First-principles data

V2O11Se2 (C2/c); HSE; theoretical least direct gap 3.74 eV; density 3.53 g/cm³; energy above competing phases 37 meV/atom
Sn3GeO5 (P21); HSE; theoretical least direct gap 2.67 eV; theoretical band gap with spin-orbit coupling 2.36 eV; density 5.57 g/cm³; energy above competing phases 85 meV/atom
K2BaNb2O7 (I4/mmm); r²SCAN; theoretical least direct gap 2.32 eV
ZrSrO3 (Cmcm); HSE; theoretical least direct gap 5.12 eV
FeLi3O3 (Pnma); r2SCAN+U; theoretical least direct gap 3.22 eV
Ba2Sb2O7 (Imma); HSE; theoretical least direct gap 3.28 eV; theoretical band gap with spin-orbit coupling 2.94 eV; density 6.47 g/cm³; energy above competing phases 35 meV/atom
Ti2VO5 (Cc); r2SCANh; theoretical least direct gap 1.14 eV; density 4.47 g/cm³; energy above competing phases 30 meV/atom
La10Bi8O27 (P1); HSE; theoretical least direct gap 2.22 eV; theoretical band gap with spin-orbit coupling 2.10 eV